Calculated properties

substitutional Sb on the Ti site in amorphous Ti42Si8N50 (site average) was studied in PBEsol on r²SCAN geometries (remark: not checked against measurements; a learned potential made the glass; some hops differ from the host atom's; other atoms move most in some hops; sites were chosen for an easy hop of the host's atom), where its relative activation energy for vacancy hopping vs Ti (barrier difference less binding) equals -0.74 eV.
Ag on Ti's site in amorphous Ti42Si8N50 (mean over sites) was studied in RPBE on r²SCAN geometries (remark: not checked against measurements; a learned potential made the glass; other atoms move most in some hops; only 2 sites gave a value; sites were chosen for an easy hop of the host's atom), where its relative activation energy for vacancy hopping vs Ti (barrier difference less binding) equals -0.44 eV.